Calculated properties

V2Co9Ni [P4/mmm] was studied in r²SCAN with spin–orbit coupling, where its m_orb(V) for M ∥ c equals -0.017 μ_B, its m_orb(Ni) for M ∥ c equals 0.044 μ_B, its orbital magnetic moment of vanadium with spins along the a axis equals -0.017 μ_B and its orbital magnetic moment of nickel with spins along the a axis equals 0.047 μ_B.
Within r²SCAN+rVV10, GdIrCl6 [C2] is found to have an absolute value of the spin moment μ_S at the Gd site (SOC included) of 6.91 μ_B and a net spin moment μ_S from a spin-orbit calculation of 6.97 μB per formula unit.
Within DFT-r2SCAN, AgHfSi2O7 [C2] is found to have a ⟨V_Bader⟩(Ag) of 16.1 Å3, a ⟨V_Bader⟩(Hf) of 10.0 Å3, a ⟨V_Bader⟩(Si) of 2.8 Å3 and a ⟨V_Bader⟩(O) of 14.7 Å3.
Within DFT-r2SCAN, Ba4Pt3Cu [Pmm2] is found to have a g(E_F) of 0.32 per eV per atom.